Simulation summary

Calculations on hexagonal dipotassium diselenide (P63/mmc, hexagonal) with Hartree-Fock yield a softest optical mode frequency at q = 0 (negative if unstable) of 34.87 cm⁻¹. With GLLB-SC, we obtain for trigonal Al2As2GaP (P3m1, trigonal) ((0001) in-plane biaxial strain of +2.4%) a calculated Eg (direct) of 1.813 eV.